crystal & symmetry & system & functional & result \\
\hline
Mo4Nb3Ti2 & No. 164 & (11-20) facet & r²SCAN & surface formation energy 2.4 J m⁻² \\
Ni3Sn-type Ni3Zr & - & - & PBEsol & bulk modulus B_0 193 GPa \\